Crystal & Symmetry & Theory & Phonon-limited resistivity at 300 K along the most conductive direction (r2SCAN) [μΩ·cm] & Resistivity anisotropy ρ$_{max}$/ρ$_{min}$ (r2SCAN) & Phonon contribution to the electrical resistivity at 77 K (Ziman formula) [μΩ·cm] & Phonon-limited temperature coefficient of resistivity α (r2SCAN, 300 K) [% per K] & Drude relaxation time at 300 K (r2SCAN) [fs] & Plasma energy ħω_p (r2SCAN) [eV] \\
\hline
NiAl (nickel monoaluminide) & P2$_1$3 & DFT-r2SCAN & 22.42 & 1 & 2.56 & 0.391 & 28.2 & 2.78 \\